Within a mean-field microkinetic model on RPBE//rev-vdW-DF2 (worse than guessing on published processes), Mo(110) surface under thermal ALD of Mo with Mo(C6H6)(CO)3 and 1,3-cyclohexadiene supplied in turn (doses: 10 Pa for 2 s then 100 Pa for 10 s, with 5 s purges, chd: 1,3-cyclohexadiene) (remark: this model missed its lab check; the model has no sink for the precursor's carbon, so any that stays limits growth; self-limited growth, with solid C favoured; the precursor alone deposits more if its residues can form a compound; growth that counts as self-limited may still rise with the dose) is found to have a net Mo gain per ALD cycle at a substrate temperature of 300 °C of 5.1 atoms/nm².